| Compound | Functional | Remark | Result |
|---|---|---|---|
| gas-phase reaction Al(N(CH3)2)3 → Al(N(CH3)2)2 + N(CH3)2 | rev-vdW-DF2//PBE0-D3(BJ) | not checked against measurements | reaction enthalpy Δ_rH at T = 298 K 358.6 kJ/mol |
| the gas-phase reaction SbH2(NHtBu) → SbH + tBuNH2 | ωB97M(2)//PBE0-D3(BJ) | not checked against measurements | reaction enthalpy ΔH_r at T = 298 K 76.0 kJ/mol |
| gas-phase reaction SiH(NMe2)3 + H2O → Si(NMe2)3(OH) + H2 | ωB97M(2)//PBE0-D3(BJ) | - | reaction enthalpy ΔH_r at T = 298 K -102.3 kJ/mol |
| bimolecular gas-phase exchange MoOCl4 + SiH2Cl2 → MoH(O)Cl3 + SiHCl3 | ωB97M-V//ωB97X-D3(BJ) | not checked against measurements | enthalpy change of the reaction at 298 K -54.8 kJ/mol; reaction free energy ΔG at 100 °C and 1 bar -59.6 kJ/mol; reaction free energy ΔG at 200 °C and 1 bar -61.1 kJ/mol; reaction free energy ΔG at 300 °C and 1 bar -62.5 kJ/mol; reaction free energy ΔG at 400 °C and 1 bar -64.0 kJ/mol |